Simulation summary

compound & space group & theory & remark & result \\
\hline
W$_6$Mo$_2$Cr & No. 69 & DFT (r2SCAN) & - & imaginary part of the interband dielectric function at 0.5 eV 41; imaginary part of the interband dielectric function at 0.75 eV 30; imaginary part of the interband dielectric function at 1 eV 22; imaginary part of the interband dielectric function at 1.25 eV 21; imaginary part of the interband dielectric function at 1.5 eV 27; imaginary part of the interband dielectric function at 2 eV 26 \\
Nb$_5$Al$_4$ & No. 193 & DFT (r2SCAN) & metallic, and in good metals electrons carry most of the heat & ratio of bulk to shear moduli (K/G) 2.08; speed of sound (longitudinal) 6.44 km/s; v$_t$ 3.48 km/s; average acoustic velocity 3.89 km/s; Debye temp. 451 K; minimum lattice thermal conductivity 1.1 W m⁻¹ K⁻¹ \\